Calculations on ZnCu₂O₄ (space group Fd-3m) with r2SCAN meta-GGA yield a bulk elastic modulus of 185 GPa. With r2SCAN meta-GGA, we obtain for ThCr2Si2-type Ru₂BaAs₂ a stiffness coefficient c11 of 171 GPa, a stiffness coefficient c12 of 72.4 GPa, a stiffness coefficient c13 of 58.1 GPa, a stiffness coefficient c33 of 91.1 GPa, a stiffness coefficient c44 of 31.3 GPa and a stiffness coefficient c66 of 82.6 GPa. With r²SCAN+U, we obtain for Mg2WMoO6 (space group P21/c) a main component Vzz of the EFG tensor at Mg of -2.07 ×10²¹ V/m², a Mg quadrupolar asymmetry parameter ηQ of 0.15, a magnitude of the Mg quadrupole coupling constant of 9.98 MHz, a highest nuclear quadrupole resonance frequency of magnesium of 2.98 MHz, a main component Vzz of the EFG tensor at W of 18.8 ×10²¹ V/m² and a W quadrupolar asymmetry parameter ηQ of 0.29. Calculations on ScAg₂Te₃ (space group P2₁/m) with r²SCAN+rVV10 yield a first-neighbor distance r(Ag–Te) of 2.78 Å and a first-neighbor distance r(Sc–Te) of 2.86 Å. With r²SCAN+rVV10, we obtain for RhSrBaAs (space group Amm2) a main component Vzz of the EFG tensor at Ba of 7.48 ×10²¹ V/m², a Ba quadrupolar asymmetry parameter ηQ of 0.06, a magnitude of the Ba quadrupole coupling constant of 42.7 MHz, a highest nuclear quadrupole resonance frequency of barium of 21.4 MHz, a main component Vzz of the EFG tensor at Sr of 5.11 ×10²¹ V/m² and a Sr quadrupolar asymmetry parameter ηQ of 0.53. With r²SCAN+rVV10, we obtain for InLa₂SrN (space group P4/mmm) a plasma frequency of 2.01 eV, an rms Fermi velocity ⟨v_F²⟩^(1/2) of 2.99 ×10⁵ m/s, a resistivity–mean free path product (ρλ) of 38.1 ×10⁻¹⁶ Ω m², a smallest intraband plasma frequency of 2.01 eV, a ħω_p (max) of 2.03 eV and an electrical resistivity times electron mean free path (ρ·λ) for transport along the best axis of 36.7 ×10⁻¹⁶ Ω m². With r2SCAN meta-GGA, we obtain for NbPd4Ge (space group C2/c) a main component Vzz of the EFG tensor at Nb of -1.49 ×10²¹ V/m², a Nb quadrupolar asymmetry parameter ηQ of 0.27, a magnitude of the Nb quadrupole coupling constant of 11.5 MHz, a highest nuclear quadrupole resonance frequency of niobium of 1.91 MHz, a main component Vzz of the EFG tensor at Ge of -4.63 ×10²¹ V/m² and a Ge quadrupolar asymmetry parameter ηQ of 0.26. With r2SCAN meta-GGA, we obtain for SnAgSr₂ (space group P4/mmm) a width of the hyperbolic region of 0.41 eV and an absorptive part ε2 of the interband dielectric function averaged from 800 to 2500 nm of 19.